Calculated properties

Crystal  Space group  Case  Method  Remark  Surface energy [J m-2]
(110) PbAu2Ca2 surface  P4/mbm  top layer half a plane of Pb, then Ca  r2SCAN  -  0.83
Sr5CaO6  C2/m  (131) surface, ending in Sr5CaO6 over Sr5CaO6  r2SCAN  -  0.63
(010) PdK2P2 surface  Cmcm  top layer K, then 2 P  r2SCAN+rVV10  The ionisation energy lies outside the usual range, so it may be wrong  0.39
(0001) 6H-perovskite Ru2ZnBa3O9 surface  -  top layer half a plane of Zn, then 3 O  r2SCAN  -  0.97
Ni3Pd2  R-3m  (0001) surface, ending in Pd over Ni  r2SCAN  -  1.22
(010) InYSr2S5 surface  Cmc21  top layer S, then In  r2SCAN  -  0.43
(110) Cu5As2 surface  Ibam  top layer Cu, then As  r2SCAN  -  0.74
(110) Na2UO5B surface  Cmcm  top layer O, then O  r2SCAN+U  -  0.83
(10-14) NdTlTe2 surface  R-3m  top layer Te, then TlNd  r2SCAN+rVV10  -  0.42
(31-2) Al8W3 surface  C2/m  top layer Al8W3, then Al8W3  r2SCAN  -  1.85
(110) pyrite-type PtP2 surface  Pa-3  top layer P, then Pt2P2  r2SCAN  -  1.98
(110) Ga4Fe3 surface  C2/m  top layer half a plane of Fe, then half a plane of Fe and Ga  r2SCAN  -  1.52